the magnesium tantalum nitride MgTaN2 (P4/mmm, No. 123) was studied in DFT (r2SCAN), where its mean Bader basin volume (Mg) equals 4.3 Å³, its mean Bader basin volume (Ta) equals 10.5 Å³ and its mean Bader basin volume (N) equals 12.9 Å³. Within DFT (r2SCAN), Y12MgNi6 intermetallic (Im-3, No. 204) is found to have a field gradient Vzz (Y) of -3.21 ×10²¹ V/m², a field gradient's asymmetry (Y) of 0.51, a field gradient Vzz (Mg) of 0.00 ×10²¹ V/m², a field gradient Vzz (Ni) of 5.54 ×10²¹ V/m², a field gradient's asymmetry (Ni) of 0.92 and a quadrupole coupling size (Ni) of 21.7 MHz.